Calculated properties

Within r2SCAN meta-GGA, an O atom (bonded to 1 In and 2 Ga; 2.75 Å from the defect) at an O vacancy (charge 0; the missing O was bonded to 3 In; nearest metals In at 1.8 Å, In at 2.0 Å, In at 2.0 Å, Ga at 3.2 Å and In at 3.6 Å) in a-InGaO (In:Ga = 1:1) (remark: not checked against measurements; a learned potential made the glass; with the core hole its sign may differ) is found to have an initial-state O 1s core-level binding energy shift relative to the O average in the defect-free film of 0.51 eV and a change in the atom's initial-state O 1s binding energy on introducing the defect of 0.13 eV. the O2 interstitial in amorphous In-Ga oxide with a cation ratio of In:Ga = 1:2 (cavity-adjacent position occupied in the 0 charge state by spin-triplet O2, both O atoms uncoordinated by metal) was studied in r2SCAN meta-GGA (remark: a learned potential made the glass; not checked against measurements, and a related check on crystals missed; one site in one model), where its U_eff equals 0.39 eV. A Zn atom (bonded to 4 O; 3.89 Å from the defect) at an O vacancy (charge 0; the missing O was bonded to 2 In, 1 Ga and 1 Zn; nearest metals In at 1.6 Å, In at 2.0 Å, Zn at 2.5 Å, Ga at 2.8 Å and Zn at 3.6 Å) in amorphous In-Ga-Zn oxide (In:Ga:Zn = 5:1:3) was studied in r2SCAN meta-GGA (remark: not checked against measurements; a learned potential made the glass; with the core hole its sign may differ), where its initial-state Zn 1s core-level binding energy shift relative to the Zn average in the defect-free film equals 0.06 eV and its change in the atom's initial-state Zn 1s binding energy on introducing the defect equals -0.12 eV. RhCl(PF3)2 + Si2H6 → RhH(PF3)2 + SiH3SiH2Cl (gas-phase ligand exchange) was studied in r2SCAN-D4//ωB97X-D3(BJ) (remark: not checked against measurements; the saddle lies below the separated products), where its enthalpy barrier at 298 K with respect to the free reactants on the singlet potential energy surface equals -66.8 kJ/mol. The reaction In(CH3)3(g) + H* → In(CH3)2* + CH4(g) (exchange with a surface group; the molecule's C atom bonds to the surface group's H atom, and the rest of the molecule stays on the surface) at a surface P atom on H-passivated GaP(001) with a 2×2 reconstruction (one H adsorbed on each dimer, 1.18 nm² slab cell) was studied in rev-vdW-DF2//r2SCAN+rVV10 (remark: not checked against measurements), where its activation energy from the adsorbed state equals 0.77 eV, its ΔE‡ measured from the infinitely separated reactants equals -0.06 eV, its reverse activation energy from the adsorbed products equals 1.66 eV and its maximum uphill energy along the full pathway through desorption, from any state to any later one equals 0.77 eV. Within ωB97X-D3(BJ), the gas-phase ligand exchange SiH2Cl2 + Al(CH3)3 → SiHCl2CH3 + AlH(CH3)2 is found to have a molar activation entropy from infinitely separated reactants along the singlet reaction path at 1 bar and 298 K of -185.1 J/(mol K) and a ZPE contribution to ΔH‡ relative to the separated reactants on the singlet surface of 12.3 kJ/mol. Within RPBE//r2SCAN+rVV10, reconstructed hydroxylated hexagonal La2O3(0001) (OH-terminated) with 2.5 OH/nm² replaced by Br (1.20 nm² slab cell) (remark: a rebuilt layer, which a real surface needn't reach) is found to have a change in vacuum level on surface modification, aligned to the potential in the slab interior of 1.41 eV. Within LAK on r2SCAN geometries, an O atom (neighbours Ga at 1.86 Å (which has 3 O), Zn at 1.89 Å (4 O), In at 2.11 Å (5 O); 2.93 Å from the defect) at an O vacancy (charge +1; the missing O was bonded to 1 Ga and 3 Zn; nearest metals Ga at 1.7 Å, Zn at 2.1 Å, Zn at 2.4 Å, Zn at 2.7 Å and Zn at 3.3 Å) in amorphous In-Ga-Zn oxide (In:Ga:Zn = 1:3:6) (remark: not checked against measurements; a learned potential made the glass; this form is never the stable one in HSE06) is found to have a one-third of the trace of the ¹⁷O hyperfine tensor of -67.8 MHz, a smallest-magnitude principal value of the ¹⁷O hyperfine tensor of -60.5 MHz, a ¹⁷O hyperfine tensor eigenvalue of second-largest magnitude of -60.7 MHz and a principal value of A(¹⁷O) with the largest magnitude of -82.3 MHz. F on O's site in amorphous In-Zn oxide (In:Zn = 1:1) (at an O site originally bonded to Zn at 1.93 Å, Zn at 1.95 Å, In at 2.05 Å, Zn at 2.18 Å, Fermi level at the conduction band minimum, against ½F2 and ½O2) was studied in r2SCAN meta-GGA (remark: a learned potential made the glass; not checked against measurements; one site in one model; in a larger cell the conduction band may take its electrons; includes a lasting rearrangement of the glass), where its defect formation energy E^f[X^q] for q = -1 equals 3.58 eV. Within r2SCAN+rVV10, a single copper adatom on Mo(110) whose surface layer is a quarter In (remark: the added element's arrangement is assumed) is found to have a distance to the closest Mo atom at the transition state for the easiest surface hop of 2.36 Å, an adatom height at the transition state of the easiest hop, relative to the clean surface's outermost atom of 1.57 Å, a Bader charge at the transition state of the lowest-barrier hop of -0.13 e and an absolute value of the Hirshfeld-projected spin moment on the adatom, easiest-hop TS of 0.00 Bohr magnetons. Within LAK on r2SCAN geometries, a Zn atom (bonded to 4 O; to 5 O without the defect; 2.36 Å from the defect) at an O vacancy (charge +2; the missing O was bonded to 1 In and 3 Zn; nearest metals Zn at 2.0 Å, In at 2.3 Å, Zn at 2.4 Å, Zn at 2.5 Å and In at 3.6 Å) in amorphous In-Ga-Zn oxide (In:Ga:Zn = 5:1:6) (remark: such values missed their lab check; a learned potential made the glass) is found to have a nuclear quadrupole coupling constant C_Q of ⁶⁷Zn of 26.5 MHz. An O atom (neighbours Zn at 1.91 Å (which has 4 O), In at 2.10 Å (6 O), In at 2.24 Å (5 O), In at 2.36 Å (6 O); 3.84 Å from the defect) at an O vacancy holding one H (charge -1; as H on metal; the missing O was bonded to 2 In and 2 Ga; nearest metals Ga at 1.8 Å, Ga at 2.2 Å, In at 2.3 Å, In at 2.3 Å and Ga at 3.4 Å) in amorphous phase of In-Ga-Zn-O with 4:1:1 cation stoichiometry was studied in LAK on r2SCAN geometries (remark: such values missed their lab check; a learned potential made the glass; the structure isn't a minimum in HSE06; it may ionize in a larger cell; metals trap two of the electrons, and in HSE06 such forms are almost never as stable as charge +1), where its ¹⁷O quadrupolar coupling constant C_Q equals -4.29 MHz and its η (EFG) equals 0.53. gaseous MoOCl2 was studied in PBE0-D3(BJ), where its energy of the broken-symmetry singlet relative to the triplet equals 27.3 kJ/mol. the gas-phase dissociative electron attachment e⁻ + AlH3(NMe3) → AlH3⁻ + NMe3 was studied in PBE0-D3(BJ)//ωB97X-D3(BJ) (remark: not checked against measurements), where its thermodynamic threshold (T = 0 K) equals 0.88 eV. H on O's site in a stack of orthorhombic Hf0.5Zr0.5O2 between TiN(111) electrodes with 5.6 more O per nm² (8.0 Å from the electrode's outer plane at interface 1, in the orthorhombic Hf0.5Zr0.5O2, at a site bonded to 2 Hf + 1 Zr, 6.3×10¹³ per cm²) was studied in r2SCAN meta-GGA (remark: one site in one model; the defect moves or rebonds away from this site; includes another atom's leaving its site), where its number of electrons the electrode gains from the defect, from Bader analysis equals -0.37, its net atomic charge of H from Bader analysis equals -0.53 e and its d_min of the H atom (bond to Zr) equals 2.03 Å. Diffusion of interstitial Mn in cubic diamond (C) (path: the lowest for long-range travel, charge +1) was studied in DFT (PBEsol) (remark: the same calculation in r2SCAN missed its lab check), where its lowest principal value of the elastic dipole difference, saddle point minus orientation-averaged ground state (positive = expansive) equals -12.4 eV, its middle principal value of the elastic dipole difference between the transition state and the orientational average of the ground state, positive for expansion equals 9.7 eV and its max. principal value of the migration dipole tensor, transition state minus orientational average of the ground state (> 0 for expansion) equals 13.3 eV. Within RPBE//rev-vdW-DF2, MoF6* on the Si-terminated hexagonal MoSi2(10-11) surface (remark: the same calculation in rev-vdW-DF2 missed its lab check on binding energies; the surface itself rearranges) is found to have an adsorption Gibbs free energy ΔG_ads(T, p) at T = 200 °C and p = 10 Pa, harmonic approximation of 0.18 eV, an adsorption Gibbs free energy ΔG_ads(T, p) at T = 300 °C and p = 10 Pa, harmonic approximation of 0.41 eV and an adsorption Gibbs free energy ΔG_ads(T, p) at T = 400 °C and p = 10 Pa, harmonic approximation of 0.63 eV. Within ωB97M-V//ωB97X-D3(BJ), gaseous Si(O)H(OH) (name: hydrido(hydroxo)oxosilicon) is found to have an E(cation//cation) − E(cation//neutral) of -0.49 eV. Within r2SCAN meta-GGA, a Zn atom (neighbours O at 1.86, 1.96 and 1.98 Å; nearest metal Zn at 2.87 Å; 2.13 Å from the defect) at an O vacancy (charge +1; the missing O was bonded to 1 In, 1 Ga and 1 Zn; nearest metals In at 1.8 Å, Zn at 2.1 Å, Ga at 2.8 Å, In at 3.0 Å and Ga at 3.3 Å) in low-density amorphous InGaZnO4 (5.24 g/cm³) (remark: a learned potential made the glass; this form is never the stable one in HSE06) is found to have a s contribution to the local spin moment in the PAW sphere of 0.002 electrons, a spin-up minus spin-down p occupancy of the atom's PAW sphere of 0.005 electrons and a d contribution to the atomic spin moment inside the PAW sphere of 0.007 electrons. Within ωB97X-D3(BJ), gaseous WSCl2⁻ (doublet, anion of: dichlorosulfidotungsten) (remark: a ground state's spin is unsure) is found to have a zero-point energy correction of 0.097 eV. Within r2SCAN meta-GGA, Si on Ga's site in zinc-blende GaAs (F-43m) (charge +1, Td symmetry, local vibrational mode: the only one, 3-fold degenerate) is found to have a harmonic frequency ω of 374 1/cm, a harmonic vibrational frequency (64-site supercell, single k-point) of 377 1/cm and a harmonic vibrational frequency with silicon-30 substituted for the defect's silicon-28 atom of 364 1/cm. The reaction Hf* + 4 F* + 4 Sn(acac)2(g) → Hf vacancy + Hf(acac)4(g) + 4 SnF(acac)(g) at a top Hf atom (originally bonded to 6 F) on amorphous HfF4 (1.39 nm² cell) was studied in r2SCAN+rVV10 (remark: this method missed its lab check on which materials etch; one site of one small amorphous model), where its ΔE_rxn per atom removed (overall reaction) equals 2.04 eV. Ta on Hf's site in HfO2 (Pca21) (net spin 0 μB at charge +1 and 1 μB at charge 0) was studied in r2SCAN meta-GGA (remark: this method missed its lab check), where its (+/0) charge transition level above the VBM equals 3.95 eV and its (+/0) charge transition level below the CBM equals 0.98 eV. Within r2SCAN+rVV10, the reaction Ru(tmm)(CO)3 → Ru(tmm)(CO)2* + CO (Ru(tmm)(CO)3 = tricarbonyl(trimethylenemethane)ruthenium) at a full inhibitor layer of 3-hexyne (bound by hexyne + H* → C6H11*; 2.7 per nm²), less one molecule per cell, on amorphous MoO3 with 4.1 OH/nm² (model of the native oxide on Mo) (in-plane cell area 1.46 nm²) (remark: an unconfirmed saddle; one patch of a glass that a learned potential made) is found to have a dTS(Ru–O), reacting atoms of 2.80 Å and a dTS(Ru–C), reacting atoms of 2.88 Å. Within r2SCAN with HSE06 band edges + a polaron self-interaction correction, As at the Hf position in HfSiO4 (I41/amd) (remark: may be too deep; a charge may not be stable; the host's gap may be too narrow; this method missed its lab check) is found to have a (0/−) charge transition level above the VBM of 2.04 eV and a (0/−) charge transition level below the CBM of 5.21 eV. Within HSE06 on r2SCAN geometries, an O atom (neighbours Zn at 1.92 Å (which has 3 O), Zn at 1.98 Å (4 O), Zn at 2.02 Å (4 O), In at 2.20 Å (6 O); 3.52 Å from the defect) at an O vacancy (charge +1; the missing O was bonded to 4 Zn; nearest metals Zn at 2.0 Å, Zn at 2.1 Å, Zn at 2.2 Å, Zn at 3.2 Å and Zn at 3.3 Å) in amorphous phase of In-Ga-Zn-O with 1:1:4 cation stoichiometry (remark: not checked against measurements; a learned potential made the glass; this form is never the stable one in HSE06) is found to have a one-third of the trace of the ¹⁷O hyperfine tensor of -23.9 MHz, a smallest-magnitude principal value of the ¹⁷O hyperfine tensor of -18.6 MHz, a ¹⁷O hyperfine tensor eigenvalue of second-largest magnitude of -18.8 MHz and a principal value of A(¹⁷O) with the largest magnitude of -34.4 MHz. InP (F-43m) (in biaxial tension in (110), equal strains in the plane, free along its normal) was studied in r2SCAN meta-GGA, where its mean in-plane Cauchy stress at a biaxial strain of 12% equals 10.9 GPa, its mean in-plane Cauchy stress at a biaxial strain of 14% equals 11.5 GPa, its mean in-plane Cauchy stress at a biaxial strain of 16% equals 11.8 GPa, its mean in-plane Cauchy stress at a biaxial strain of 18% equals 11.8 GPa and its mean in-plane Cauchy stress at a biaxial strain of 20% equals 11.6 GPa. the reaction CH3C(CH)C(CH2)CH3* + O* → CH3C(C)C(CH2)CH3* + OH* on Ru(10-15) was studied in harmonic transition-state theory on r2SCAN+rVV10//rev-vdW-DF2 (remark: the same calculation in rev-vdW-DF2 missed its lab check on barriers), where its common logarithm of the rate constant of the forward reaction in s⁻¹ per site, at 200 °C and unit coverages equals 1.1, its common logarithm of the rate constant of the forward reaction in s⁻¹ per site, at 300 °C and unit coverages equals 3.1, its common logarithm of the rate constant of the forward reaction in s⁻¹ per site, at 400 °C and unit coverages equals 4.6 and its log10 of the reverse reaction rate per site in s⁻¹ at unit coverages and 300 °C equals -0.6. Within r2SCAN+rVV10, the reaction O-[C4H12NSi]* + HfI4 → O-HfI3* + [C4H12NSi]I at a full inhibitor layer of bis(dimethylamino)dimethylsilane (bound by SiMe2(NMe2)2 + H* → SiC4H12N* + C2H7N; 2.1 per nm²) on amorphous SiO2 film surface with an areal OH density of 4.1/nm² (in-plane cell area 1.45 nm²) (remark: not checked against measurements; one patch of a glass that a learned potential made; the slab has a lower form) is found to have a transition-state level, with the zero of energy at the separated reactants of 1.05 eV, an activation barrier from the adsorbed state of 1.70 eV, a final-state energy with products adsorbed, relative to reactants at infinite separation of 0.62 eV and a ΔE_rxn (separated reactants → separated products) of 0.15 eV. The reaction Ru(tmm)(CO)3 → Ru(tmm)(CO)2* + CO (Ru(tmm)(CO)3 = tricarbonyl(trimethylenemethane)ruthenium) at a full inhibitor layer of aniline (bound by aniline + OH* → C6H6N* + H2O; 3.8 per nm²) on disordered RuO2 layer on Ru(0001), with 3.8 OH per nm² (a model of ruthenium's native oxide) (1.57 nm² cell, gas at 10 Pa) was studied in transition-state theory on optB88-vdW//r2SCAN+rVV10 (remark: not checked against measurements; from a constrained structure, not a true saddle; its electronic state is in doubt; one patch of a glass that a learned potential made; the final products' energy is unknown; with estimated vibrations), where its log10(net TOF / s⁻¹) at 150 °C, without competing reactions equals -42.1, its log10(net TOF / s⁻¹) at 250 °C, without competing reactions equals -34.3 and its log10(net TOF / s⁻¹) at 350 °C, without competing reactions equals -28.9. Within CCSD(T)//ωB97X-D3(BJ), the gas-phase addition reaction of MoO2F2 with HCHO giving Mo(HCOO)(OH)F2 (remark: not checked against measurements; its basis overbinds saddles with such heavy atoms, so the barrier is probably too low) is found to have a TS enthalpy at 298 K vs. separated reactants (triplet path, step 1 of 2) of 278.3 kJ/mol. Within ωB97M-V//ωB97X-D3(BJ), the gas-phase dissociation n-C3F7OCF=CF2⁺ → CF3CF2CFOCFCF2 + F⁺ (parent molecule: perfluoro(propyl vinyl ether)) (remark: not checked against measurements) is found to have a dissociation energy (T = 0 K) of 13.24 eV.